Simulation summary

With RPBE//r2SCAN+rVV10, we obtain for the etch step (*Si)(*SiH)2SiF + HF(g) → (*Si)(*SiH)SiF2 + *SiH2 (HF breaking the Si-Si chain bond) on Si(110), with one H on each top Si atom (1.25 nm² cell) (remark: r2SCAN+rVV10 missed its lab check on barriers) an activation barrier (from the adsorbed state) of 1.94 eV, a transition-state energy (relative to the separated reactants) of 1.85 eV and a reverse barrier of 1.60 eV. With optB88-vdW//r2SCAN+rVV10, we obtain for the reaction hexyne → C6H9* + H* (by C-H scission; hexyne = 3-hexyne) on clean Ru(0001) (1.01 nm² surface unit cell) (remark: r2SCAN+rVV10 missed its lab check on barriers) an activation barrier (from the adsorbed state) of 0.42 eV and a transition-state energy (relative to the separated reactants) of -2.62 eV. Calculations on the etch step (*O)2SiF2 + HCl(g) → (*O)SiClF2 + *OH (HCl breaking the Si-O back bond; once the site has reacted with 1 HF) on a-SiO2, surface OH number density = 4.1 per nm² (starting geometry around one Si atom: Si-F bonds of 1.57 and 1.58 Å, Si-O bonds of 1.59 and 1.61 Å, in a cell of 1.45 nm²) with RPBE//r2SCAN+rVV10 (remark: r2SCAN+rVV10 missed its lab check on barriers; one patch of a glass that a learned potential made; one site of one small amorphous model; the surface is metastable, as it has a lower form) yield an activation barrier (from the adsorbed state) of 1.39 eV, a transition-state energy (relative to the separated reactants) of 1.36 eV and a reverse barrier of 1.28 eV. With HSE06-D3(BJ)//r2SCAN+rVV10, we obtain for the reaction SiH2Cl2(g) → SiH2Cl* + Cl* (dissociative adsorption) at the two atoms of one dimer (bare Si and bare Si) on Si(001)-(2×1) with H on the surrounding sites and one subsurface Ge atom right under the reaction site (surface cell area 2.36 nm²) (remark: r2SCAN+rVV10 missed its lab check on barriers) an activation barrier (from the adsorbed state) of 0.03 eV, a transition-state energy (relative to the separated reactants) of -0.49 eV, a reverse barrier of 2.08 eV and an overall barrier (largest rise from any state to a later one) of 0.03 eV. With r2SCAN+rVV10, we obtain for the reaction Hf(NMe2)4 → Hf(NMe2)3* + NMe2* (dissociative adsorption) on clean (0001) face of β-Si3N4 (surface cell area 1.50 nm²) (remark: this method missed its lab check on barriers; a higher saddle may lie on the way; the saddle may be that of another motion) an activation barrier (from the adsorbed state) of 0.83 eV and a transition-state energy (relative to the separated reactants) of -5.43 eV. With optB88-vdW//r2SCAN+rVV10, we obtain for the reaction O-[C4H12NSi]* + Hf(OtBu)4 → O-Hf(OtBu)3* + [C4H12NSi]OtBu (Hf(OtBu)4 = tetrakis(tert-butoxo)hafnium) at a full inhibitor layer of bis(dimethylamino)dimethylsilane (bound by SiMe2(NMe2)2 + H* → SiC4H12N* + C2H7N; 1.7 per nm²) on non-crystalline HfO2 with 6.7 surface OH groups per square nanometer (1.19 nm² surface unit cell) (remark: not checked against measurements; crowded by its periodic images; from a constrained structure, not a true saddle; one patch of a glass that a learned potential made) an activation barrier (from the adsorbed state) of 2.56 eV.